{"formula": "hydroxylated m-HfO2(-111) termination (per nm²: 2.3 terminal OH, 2.3 μ-OH, 2.3 H2O)", "case": "C atom (in C4H12NSi; bonded to 2 H, N and C; C-N 1.50 Å, C-C 1.53 Å) of the adsorbed product of the step O-H* + SiH2(NEt2)2 → O-SiH2(NEt2)* + HNEt2, adsorbed at a surface density of 0.76 × 10¹⁴ per cm²", "xc": "r²SCAN on r²SCAN+rVV10 geometries", "remark": "the product may have lower forms", "atoms-in-molecules (AIM) charge on C in the ground state [e]": 0.30, "Bader charge of C with the core hole (hole charge included) [e]": -0.77, "core-hole-induced increase in the adsorbate's Bader electron count (overestimates CT)": 0.12}
{"formula": "α-cristobalite SiO2 (101) with silanol number αOH = 4.9 nm⁻² (single silanols)", "case": "C atom (in C5H5O3Ru; bonded to H, 2 C and Ru; one of 3 alike) of the adsorbed product of the step O-Ru(C5H5)* + O3 → O-Ru(C5H5O3)* (earlier: RuCp2 binds at O-H and loses Cp as CpH), adsorbed at a surface density of 0.61 × 10¹⁴ per cm²", "xc": "r²SCAN on r²SCAN+rVV10 geometries", "remark": "the product may have lower forms", "atoms-in-molecules (AIM) charge on C in the ground state [e]": -0.14, "Bader charge of C with the core hole (hole charge included) [e]": -1.14, "core-hole-induced increase in the adsorbate's Bader electron count (overestimates CT)": 0.21, "highest minus lowest initial-state C 1s core-level shift (CLS) among like atoms [eV]": 0.30}
{"formula": "4H-SiC", "sg": "P63mc, no. 186", "case": "Ga(Si)–O(i), 4H, q = +1, Si site (4 × C at 1.88–1.89 Å) + C site (4 × Si at 1.88–1.90 Å)", "xc": "r²SCAN", "Bader charge on a single C atom at 1.7 Å from the defect centre [e]": -0.51, "C Bader charge averaged over 2 atoms located 2.2 Å from the center of the defect [e]": -2.50, "Bader charge on a single Si atom at 2.6 Å from the defect centre [e]": 2.87, "Bader charge on a single C atom at 2.6 Å from the defect centre [e]": -2.44, "Bader charge on a single C atom at 2.8 Å from the defect centre [e]": -2.77, "Si Bader charge averaged over 2 atoms located 2.9 Å from the center of the defect [e]": 2.79}